Computed values

* CsYH4 (space group P4/nbm): r2SCAN meta-GGA theoretical band gap 1.30 eV
* Cs2MgBr2Cl2 (space group I4/mmm): HSE06 hybrid DFT theoretical least direct gap 5.60 eV
* La2ZrO5 (space group Pnma): HSE06 hybrid DFT volume 15.6 Å³/atom
* TaFeP (space group Pnma): r2SCAN+rVV10 formation energy -0.77 eV/atom
* Zr2O (space group Imma): r2SCAN meta-GGA formation energy -1.92 eV/atom
* ScHf6Pt7Ge7 (space group Imm2), neutral vacant Hf site: r2SCAN meta-GGA change of the net moment by a vacancy 0.00 μB
* Lu2NiAl (space group Fm-3m): r2SCAN meta-GGA density 9.10 g/cm³, energy above competing phases 138 meV/atom, cohesive energy 4.59 eV/atom, states at Fermi level 0.45 per eV per atom
* Pt4CdTlB2 (space group I-42m): GGA-PBEsol volume 18.7 Å³/atom